Relaxed structures from a DFT study of randomly placed Cu atoms on Al sites in Al (Fm-3m); 5.8 per 100 lattice sites

They can include metastable forms, forms that only their symmetry keeps from distorting, and reference structures, such as a clean host or a free molecule. Many lattices were held, and may come from another functional. Learned potentials proposed many of the starting structures, and made any amorphous part.

A periodic cell (196 Al and 12 Cu atoms), relaxed in PBEsol with the lattice free:
208
Lattice="4.0198 -9.9638 10.0149 3.972 -7.9303 -11.958 13.9518 5.9478 0.0166" pbc="T T T"
Al 3.983 -7.932 -11.949
Al 13.931 -3.932 -9.972
Al 15.897 -1.975 -9.977
Al 5.994 -7.927 -9.939
Al 7.981 -5.921 -9.893
Al 11.905 -5.917 -9.927
Al 17.925 -3.98 -9.944
Al 9.81 -3.812 -9.786
Al 5.979 -9.929 -7.963
Al 11.924 -3.94 -7.965
Al 15.922 0 -7.981
Al 9.989 -9.935 -7.899
Al 8.006 -7.963 -7.9
Al 11.91 -7.953 -7.89
Al 3.976 -7.934 -7.949
Al 9.929 -5.963 -7.926
Al 13.922 -5.958 -7.947
Al 17.941 -5.971 -7.927
Al 6.013 -5.932 -7.941
Cu 7.94 -3.968 -7.927
Al 15.945 -3.965 -7.935
Al 13.953 -1.973 -7.935
Al 9.912 -3.93 -6.063
Al 8.014 -2.017 -6.059
Al 9.98 -11.929 -5.978
Al 11.981 -10.017 -5.981
Cu 9.952 -7.968 -5.956
Al 13.954 -7.967 -5.954
Al 7.998 -5.963 -5.977
Al 11.909 -5.983 -5.964
Al 6.031 -3.965 -5.996
Al 11.91 -1.979 -5.996
Al 13.964 -0.003 -5.951
Al 5.986 -11.879 -5.909
Al 7.981 -9.916 -5.932
Al 5.967 -7.97 -5.926
Al 17.942 -7.966 -5.916
Al 3.969 -5.959 -5.941
Al 15.95 -5.964 -5.935
Al 13.933 -3.974 -5.946
Al 17.961 -3.976 -5.898
Al 15.948 -1.965 -5.91
Al 15.939 1.94 -5.942
Al 10.002 -13.89 -3.95
Al 7.971 -11.885 -3.959
Al 11.996 -11.921 -3.97
Al 13.958 -9.986 -3.959
Cu 5.997 -9.918 -3.977
Al 10.002 -9.925 -4.004
Al 7.986 -7.977 -4.007
Al 11.946 -7.987 -4.009
Al 3.979 -7.936 -3.962
Al 9.956 -5.993 -4.014
Al 6.004 -5.944 -3.982
Al 3.96 -4.009 -3.971
Al 11.928 -3.975 -3.991
Al 6.026 -1.998 -3.962
Al 13.978 -1.95 -3.957
Al 7.973 -0.039 -3.971
Al 11.928 -0.013 -3.976
Cu 15.948 -0.024 -3.986
Al 13.991 1.934 -3.959
Al 15.953 -11.933 -3.905
Al 17.932 -9.989 -3.883
Al 15.948 -7.982 -3.943
Al 19.93 -7.981 -3.91
Al 13.946 -5.998 -3.947
Al 17.966 -5.95 -3.93
Al 7.993 -3.953 -3.95
Al 15.936 -3.998 -3.935
Al 9.922 -1.997 -3.949
Al 5.989 -11.888 -1.996
Al 7.971 -9.935 -2.007
Al 5.978 -7.98 -2.025
Al 9.981 -7.979 -1.968
Al 3.954 -5.969 -1.989
Al 7.984 -5.993 -1.995
Al 11.962 -5.99 -1.98
Al 2.004 -4.038 -1.989
Al 6.003 -3.957 -1.985
Al 9.943 -3.961 -1.982
Al 13.961 -3.982 -1.966
Al 17.964 -3.978 -1.989
Al 3.977 -2 -1.989
Cu 7.978 -1.988 -1.979
Al 11.983 -1.985 -1.972
Al 15.957 -1.939 -1.972
Al 6.02 -0.021 -1.985
Al 9.925 -0.041 -1.976
Al 14.006 -0.006 -1.97
Al 11.96 1.971 -1.966
Al 13.956 3.944 -1.97
Al 10.014 -15.879 -1.922
Al 8.004 -13.906 -1.945
Al 11.994 -13.874 -1.909
Al 15.95 -13.878 -1.899
Al 10.007 -11.922 -1.932
Al 13.932 -11.942 -1.892
Cu 17.928 -11.921 -1.909
Al 11.99 -9.973 -1.93
Al 15.956 -9.978 -1.896
Al 19.908 -9.983 -1.922
Al 13.993 -8.003 -1.909
Al 17.91 -7.96 -1.905
Al 15.956 -6.01 -1.924
Al 7.992 -11.935 0.032
Cu 11.967 -11.905 0.049
Al 10.022 -9.983 0.043
Al 17.915 -9.973 0.033
Al 5.979 -9.947 0.031
Al 7.986 -7.973 0.02
Al 11.971 -7.963 0.044
Cu 15.947 -8.025 0.041
Al 19.953 -7.972 0.038
Al 3.965 -7.914 -0.007
Al 6.009 -5.965 0.007
Al 9.969 -5.968 0.028
Al 13.993 -6.011 0.03
Al 17.932 -6.009 0.037
Al 3.971 -4.019 0
Al 7.975 -3.952 -0.024
Al 11.969 -3.989 0.025
Al 15.964 -3.983 0.013
Al 2.006 -1.987 0.004
Al 6.016 -2 -0.006
Al 9.927 -2.004 -0.001
Al 14.001 -1.961 0.021
Al 4.011 0.014 0.005
Al 7.966 -0.038 0.002
Al 11.939 -0.02 0.025
Cu 15.94 -0.01 0.043
Al 13.988 1.939 0.016
Al 5.973 2.037 0.044
Al 9.949 1.96 0.03
Al 11.93 3.981 0.021
Al 8.011 -15.903 0.052
Al 10.093 -13.883 0.097
Al 15.965 -11.963 0.073
Al 13.967 -10.034 0.084
Al 8.004 -13.93 2.043
Al 5.996 -11.956 2.041
Al 10.074 -11.98 2
Al 8.017 -9.97 2.029
Al 12.032 -10.025 1.986
Al 15.943 -9.972 2.009
Al 9.997 -7.964 2.037
Al 14.006 -7.978 1.986
Al 17.922 -7.994 2.006
Al 5.995 -7.949 2.018
Al 3.983 -5.966 1.985
Al 11.971 -5.977 2.044
Al 15.962 -6.021 1.992
Al 7.997 -5.937 2.049
Al 2.003 -4.014 1.975
Al 6.015 -3.982 2.035
Al 9.941 -3.985 2.027
Al 13.977 -3.993 2.016
Al 17.948 -3.998 2.024
Al 4.019 -2.002 2.01
Al 11.949 -2.015 2.028
Al 15.962 -1.971 1.998
Al 5.993 -0.009 2.008
Al 9.934 -0.041 2.042
Al 13.981 -0.017 1.999
Al 11.964 1.969 2.02
Cu 13.975 -11.902 2.08
Al 7.972 -2.029 2.079
Al 8.029 -11.967 4.036
Al 6.013 -9.955 4.03
Al 10.032 -9.985 4.011
Al 13.964 -9.99 3.998
Al 4.009 -7.952 4.011
Al 8.015 -7.962 4.027
Al 11.984 -7.976 4.02
Al 15.97 -7.994 4.047
Al 13.974 -5.992 4.026
Al 17.962 -6.014 4.036
Al 6.029 -5.939 4.012
Al 3.983 -3.983 4.01
Cu 7.968 -3.982 4.001
Al 15.966 -4.003 4.015
Al 13.962 -2.014 4.021
Al 11.956 -0.044 4.02
Al 15.959 -0.021 4.049
Al 9.952 -5.878 4.062
Al 11.964 -4.001 4.051
Al 9.93 -2.113 4.066
Al 6.015 -11.947 6.03
Al 8.029 -9.961 6.028
Al 10.004 -7.968 6.014
Al 13.962 -7.972 6.05
Al 6.026 -7.94 6.013
Al 4.007 -5.966 6.022
Al 8.038 -5.878 5.974
Al 11.947 -5.945 6.034
Cu 9.978 -3.994 6.034
Al 13.987 -4.011 6.031
Al 17.961 -4.009 6.043
Al 11.941 -2.067 6.031
Al 15.958 -2.028 6.047
Al 15.98 -5.999 6.051
Al 6.021 -9.949 8.021
Al 4.009 -7.975 8.026
Al 8.028 -7.941 8.009
Al 11.975 -7.949 8.042
Al 9.994 -5.934 8
Al 13.961 -5.959 8.08
Al 15.939 -4.017 8.076

A periodic cell (196 Al and 12 Cu atoms), relaxed in PBEsol with the lattice free:
208
Lattice="4.0373 -7.9581 -11.9458 -11.9762 4.0226 -7.9475 7.9782 11.9509 -4.0233" pbc="T T T"
Al -2.015 4.036 -21.932
Al 0.016 6.016 -21.924
Al -5.986 -1.906 -20.03
Cu -3.975 4.021 -19.963
Al -4.003 0.069 -19.945
Al -2.015 2.143 -19.888
Al 0.021 4.025 -19.905
Al -2.01 5.917 -19.897
Al 2.017 6.021 -19.93
Al 0.01 8.025 -19.91
Al -3.949 2.146 -17.986
Al -3.943 5.894 -17.981
Al -0.015 5.971 -17.951
Al 1.98 8.034 -17.956
Al -5.964 -3.928 -17.936
Al -3.983 -1.951 -17.945
Al -7.943 -1.938 -17.938
Al -1.981 0.043 -17.933
Al 2.044 0.025 -17.911
Al -5.972 0.063 -17.943
Al 4.06 2.007 -17.904
Al -0.006 2.061 -17.937
Al 6.073 3.905 -17.903
Cu -1.965 4.018 -17.936
Al 2.051 4.009 -17.933
Al 4.046 5.991 -17.945
Al -1.955 8.025 -17.949
Cu 0.007 9.995 -17.947
Al -1.939 11.957 -17.94
Al -3.981 0.048 -15.959
Al -5.979 2.04 -15.951
Al -1.988 2.065 -15.981
Al 7.995 3.89 -16.006
Al -3.96 4.021 -15.95
Al -0.007 4.014 -15.976
Al -1.989 5.981 -15.993
Al 2.017 6.002 -15.971
Al 6.047 5.988 -15.98
Al -3.984 7.989 -15.958
Al 0.014 8.024 -15.999
Al 4.019 8.001 -15.98
Al -1.945 10.002 -15.982
Al 1.966 10.004 -15.994
Al -1.91 -5.937 -15.902
Cu 0.075 -3.97 -15.918
Al -3.976 -3.941 -15.92
Al -1.936 -1.989 -15.941
Al 2.045 -2.004 -15.905
Al -6.007 -1.949 -15.901
Al -7.964 0.027 -15.899
Al 0.033 0.042 -15.944
Al 4.093 0.041 -15.948
Al 2.022 2.012 -15.937
Cu 6.024 1.971 -15.914
Al 4.076 3.953 -15.942
Al 0.043 -5.931 -13.964
Al -1.918 -3.955 -13.975
Al 2.029 -3.991 -13.973
Al 0.054 -2.003 -13.981
Al -1.969 0.027 -13.963
Al 0.03 2.015 -13.956
Al 6.037 3.937 -13.994
Al 2.035 3.994 -13.964
Al 10.007 3.968 -13.985
Al 0.014 6.003 -13.978
Al 4.032 5.985 -13.983
Al 8.031 5.957 -13.993
Al -1.984 8.001 -13.975
Al 2.015 7.998 -13.977
Al 6.019 7.989 -13.975
Al -3.982 10.001 -13.966
Al 0.011 9.985 -13.955
Al -1.953 12.024 -13.976
Al -3.959 -1.953 -13.95
Al 4.09 -1.939 -13.936
Al 7.984 -1.944 -13.923
Al -6.023 0.016 -13.932
Al 2.083 0.012 -13.932
Al 6.036 0.048 -13.944
Al -3.991 2.016 -13.943
Al 4.064 1.966 -13.94
Al 7.991 1.965 -13.947
Al -8.005 2.079 -13.935
Al -5.974 4.017 -13.926
Al -1.989 4.013 -13.939
Al -3.991 6.019 -13.945
Al -6.034 8.036 -13.931
Al 4.071 -4.017 -12.091
Al 2.062 -5.973 -12
Al -1.962 -1.967 -11.961
Al 2.086 -1.968 -11.991
Al 6.015 -1.941 -11.994
Al 0.03 0.009 -11.971
Cu 4.022 0 -11.974
Al 6.02 1.936 -11.957
Al -1.978 2.014 -11.952
Al 2.065 1.976 -11.968
Al 0.031 4 -11.957
Al 4.033 3.997 -11.976
Al 8.023 3.966 -11.973
Al -1.988 6.007 -11.954
Al 2.022 5.995 -11.967
Al 6.025 5.976 -11.989
Al 10.04 5.974 -11.96
Al -4.009 8.022 -11.956
Al 0.012 7.991 -11.963
Al 4.017 7.987 -11.978
Al 8.03 7.976 -11.978
Al -6.071 10.023 -11.988
Al -1.994 10.002 -11.97
Al 2.006 9.997 -11.975
Al -4.011 11.987 -11.975
Al 0.003 12.026 -12.006
Al -1.973 13.983 -12.007
Al 0.054 -3.964 -11.942
Al -7.978 0.049 -11.939
Al -3.998 0.034 -11.941
Al -6.035 2.029 -11.917
Al -9.937 2.064 -11.931
Al -8.025 4.014 -11.921
Al -3.997 4.01 -11.936
Al -6.012 6.023 -11.94
Al 2.061 -3.974 -9.978
Al -3.977 -1.952 -9.952
Al 0.053 -1.966 -9.957
Al 4.028 -1.964 -10.025
Al 2.061 0.004 -10.011
Al 5.981 0 -10.029
Cu -7.997 2.048 -9.973
Al 0.044 1.995 -9.957
Al 4.015 1.964 -9.998
Al 6.015 3.956 -9.977
Al -4 6.006 -9.953
Al 4.021 5.985 -9.975
Al 7.984 5.973 -9.979
Al -7.996 6.064 -9.954
Al -1.996 7.993 -9.958
Al 2.025 7.983 -9.958
Al 6.007 7.981 -9.97
Al -4.02 10.012 -9.954
Al 0.011 9.992 -9.977
Al 4.016 9.974 -9.987
Al -1.997 11.991 -9.982
Al 2.014 11.986 -9.977
Al 0.003 13.979 -9.97
Al -1.963 0.025 -9.945
Al -6.017 0.071 -9.95
Al -3.97 2.02 -9.945
Al -9.97 4.003 -9.933
Al -6.031 3.99 -9.949
Al -1.976 4.004 -9.948
Al 2.029 3.993 -9.948
Al 0.025 5.996 -9.946
Al -5.995 8.044 -9.944
Al -6.006 2.029 -7.974
Al 5.989 1.978 -7.985
Al -7.993 3.997 -7.993
Al -3.988 4.002 -7.958
Al -5.998 6.005 -7.954
Al 0.028 7.985 -7.952
Al 8.003 7.977 -7.998
Al -1.998 9.985 -7.97
Al 2.043 9.968 -7.967
Al 5.978 9.971 -7.958
Al 0.023 11.967 -7.972
Al -1.95 -1.968 -7.949
Al 2.03 -1.956 -7.944
Al -3.974 0.04 -7.945
Al 0.07 0.021 -7.922
Al 3.978 0.004 -7.944
Al -1.961 2.017 -7.931
Al 2.025 1.974 -7.937
Al 0.03 4.002 -7.94
Al 4.001 4.003 -7.942
Al -1.997 5.99 -7.944
Al 2.059 6.011 -7.908
Al 5.953 5.987 -7.942
Al -4.01 8.008 -7.946
Al 4.003 7.984 -7.92
Al 4.003 11.926 -7.946
Al 0.071 -1.945 -5.951
Al 2.036 4.027 -5.963
Cu 3.97 5.969 -5.956
Al 2.057 8.042 -5.956
Al 5.922 7.973 -5.996
Al 7.987 9.949 -6.021
Cu 3.991 9.975 -6.016
Al 5.986 11.96 -6.017
Al -1.976 0.025 -5.931
Cu 2.019 0.014 -5.931
Al -3.968 2.046 -5.91
Al 0.076 1.985 -5.944
Al 3.941 1.953 -5.947
Al -5.962 4 -5.936
Al -1.983 3.988 -5.901
Al -3.984 5.951 -5.925
Al 0.008 5.984 -5.938
Al 3.943 8.046 -4.068
Al 5.962 9.959 -4.06
Al 0.053 0.036 -3.961
Al 3.954 4.013 -3.978
Al 2.041 5.979 -3.989
Al -1.959 2.017 -3.944
Al 1.982 2.009 -3.899
Al 0.082 3.959 -3.87
Cu -0.014 1.971 -2.028
Cu 2.016 4.048 -2.01
Al 0.001 0.03 -0.054

A periodic cell (196 Al and 12 Cu atoms), relaxed in PBEsol with the lattice free:
208
Lattice="-0.0027 7.9624 11.9608 -0.0023 -11.9527 7.9798 15.9538 0.0004 -0.004" pbc="T T T"
Al 3.976 0.002 0.001
Al 11.972 -0.014 0.041
Al 0.006 -1.989 2.007
Al 3.97 -1.989 2.004
Al 7.971 -1.991 2.005
Cu 11.977 -1.989 1.995
Al 1.981 0.008 2.008
Al 5.983 0.043 1.985
Al 10.006 -0.008 1.993
Al 13.938 -0.033 2.005
Al 9.978 2.021 3.937
Al 1.999 -5.957 4.02
Al 5.977 -5.984 4.024
Al 9.98 -5.977 3.991
Al 13.949 -5.948 3.979
Al 3.979 -3.99 4.001
Al 7.977 -3.995 4.006
Al 11.973 -3.953 3.959
Al -0.003 -3.939 4.033
Al 1.968 -2.002 4.039
Al 5.971 -1.991 4.007
Al 10.005 -1.997 3.953
Al 13.958 -1.992 3.994
Al 15.944 -0.052 4.021
Al 3.969 0.009 3.995
Al 7.984 0.023 3.963
Al 11.978 -0.026 3.955
Al 1.955 2.025 3.981
Al 5.987 2.017 3.963
Al 13.985 2.003 3.978
Al 9.974 -0.006 5.944
Al 2.028 -7.951 6.031
Al 9.956 -7.967 5.996
Al 13.96 -7.958 5.996
Al 0.01 -5.975 5.98
Al 7.964 -6.022 6.039
Al 11.97 -5.961 6.007
Al 1.992 -3.969 6.037
Al 5.944 -4.005 6.04
Al 9.966 -3.996 6.003
Al 13.995 -3.944 5.988
Cu 0.022 -1.998 6.017
Al 3.984 -2.021 6.03
Al 7.978 -1.996 5.988
Al 11.955 -1.999 5.998
Al 1.957 -0.034 5.974
Al 5.972 -0.006 5.994
Al 13.991 -0.038 5.98
Al 3.959 1.989 5.979
Al 7.984 1.991 5.976
Al 11.983 1.976 5.959
Al 15.951 2.022 5.959
Al 9.985 3.967 5.992
Al 5.957 -7.957 6.05
Al 3.978 -5.968 6.073
Al 7.992 -11.93 8.007
Al 13.968 -9.962 8.005
Al 1.997 -9.923 7.994
Al 5.975 -9.903 7.988
Al 9.951 -9.862 8.032
Cu 3.936 -7.971 7.997
Cu 7.966 -7.966 7.964
Al 11.984 -7.96 8.027
Al 15.948 -7.936 7.988
Al 9.942 -6.075 8.029
Al 1.994 -5.977 7.997
Al 5.959 -6.006 7.982
Al 13.996 -5.962 8.018
Cu 3.929 -3.95 7.973
Al 7.988 -3.993 7.992
Al 11.968 -3.978 8
Al 15.95 -3.973 7.97
Al 1.976 -2.001 7.974
Al 5.951 -2.021 7.979
Al 9.973 -1.962 8.006
Al 13.991 -1.986 7.965
Al 0.023 -0.032 7.966
Al 3.933 -0.003 7.995
Al 7.994 -0.011 7.991
Al 11.956 -0.004 7.97
Al 9.981 1.944 8.003
Al 1.97 1.965 7.989
Al 5.973 1.978 7.977
Al 13.971 1.972 7.978
Al 3.957 3.976 7.972
Al 7.987 3.971 7.979
Al 11.986 3.955 7.98
Al 15.949 3.996 8.011
Al 3.962 -9.898 9.937
Al 8.004 -9.848 9.924
Al 5.95 -7.962 9.906
Al 7.995 -6.087 9.916
Cu 0.018 -5.962 9.924
Al 3.973 -5.996 9.89
Al 1.988 -4.034 9.92
Al 5.938 -4.017 9.909
Al 3.944 -2.021 9.919
Cu 1.984 -0.036 9.936
Al -0.002 -9.967 10.002
Al 11.962 -9.912 9.975
Cu 9.985 -7.97 9.988
Al 1.922 -7.931 9.974
Al 14.068 -7.936 10.013
Al 11.953 -6.01 9.976
Al 9.977 -3.993 9.969
Al 13.99 -3.985 9.971
Al 0.032 -1.953 9.972
Al 7.996 -1.978 9.963
Al 11.941 -1.903 9.999
Al 5.965 -0.018 9.95
Cu 9.963 -0.009 9.954
Al 13.947 -0.004 9.991
Al 0.017 1.935 9.967
Al 8.013 1.949 9.969
Al 11.94 1.894 10.007
Al 3.936 1.965 9.959
Al 1.954 4.015 9.963
Al 5.981 3.965 9.966
Al 9.994 3.975 9.982
Al 13.972 3.985 9.976
Al 3.995 5.972 9.959
Al 7.99 5.975 9.977
Al 11.957 5.977 9.952
Cu 15.936 5.963 9.963
Al 11.955 -7.963 11.931
Al 1.89 -6.014 11.899
Al 5.979 -5.986 11.925
Al 9.972 -6.016 11.923
Al 14.064 -6.004 11.912
Al 0.011 -3.982 11.915
Al 3.947 -4.02 11.948
Al 7.979 -3.997 11.918
Al 11.987 -4.001 11.941
Al 1.994 -1.988 11.913
Al 5.962 -2.014 11.928
Al 13.938 -1.966 11.948
Al 10.014 -1.9 11.915
Al 0.038 -0.004 11.939
Al 3.947 -0.014 11.909
Al 7.984 -0.012 11.928
Al 10.014 1.891 11.929
Al 1.981 1.972 11.923
Al 5.978 1.975 11.949
Al 15.932 4 11.927
Al 1.953 5.972 11.935
Al 15.945 7.938 11.943
Cu -0.002 -7.975 11.965
Al 7.997 -7.971 11.953
Al 3.974 -7.949 11.954
Cu 11.971 -0.009 11.965
Al 13.93 1.971 11.951
Al 3.972 3.973 11.952
Al 8.006 3.956 11.964
Al 11.97 4.004 11.983
Al 5.988 5.969 11.966
Al 10.008 5.971 12
Al 13.951 5.973 11.962
Al 1.948 -7.961 13.937
Al 5.974 -7.969 13.949
Al 13.992 -7.967 13.92
Al -0.003 -6.004 13.931
Al 3.948 -5.98 13.946
Al 7.981 -5.975 13.942
Al 11.996 -5.992 13.934
Al 1.966 -4.002 13.94
Al 5.973 -3.988 13.948
Al 9.986 -3.967 13.921
Al 13.974 -3.999 13.933
Al 3.973 -2.002 13.942
Al 7.986 -2 13.925
Al 11.97 -1.968 13.914
Al 15.948 -2.001 13.937
Al 5.982 -0.009 13.94
Al 9.996 -0.008 13.949
Al 13.934 -0.002 13.921
Al 11.958 1.949 13.92
Al 7.996 1.979 13.946
Al 15.934 2.012 13.945
Al 10.007 3.976 13.943
Al 1.989 0.001 13.969
Al 3.983 1.982 13.95
Al 1.976 3.981 13.956
Al 5.982 3.964 13.961
Al 13.928 4.022 13.95
Al 5.976 -5.977 15.948
Al 9.981 -5.969 15.944
Al 11.975 -3.985 15.944
Al 9.968 -1.995 15.947
Al 13.959 -2.008 15.942
Al -0.004 0.001 15.948
Al 7.97 -0.006 15.94
Al 1.95 -5.982 15.972
Al 13.995 -5.99 15.97
Al 3.975 -3.984 15.961
Al 7.979 -3.977 15.954
Al 15.946 -4.019 15.975
Al 1.99 -2.003 15.964
Al 5.981 -1.988 15.966
Al 3.988 0.005 15.959
Al 11.964 -0.007 15.966
Al 1.96 -4.006 17.953
Al 5.986 -3.965 17.962
Al 9.967 -3.965 17.973
Al 13.984 -4.024 17.953
Al 0.004 -1.979 17.958
Al 3.982 -1.964 17.998
Al 11.963 -2.002 17.975
Al 7.971 -1.946 17.997
